Task: estimate the SCAN+rVV10 result for BeAu2Br4 in I-42m.
Answer: hole effective mass m_h* harmonically averaged over directions 0.731 mₑ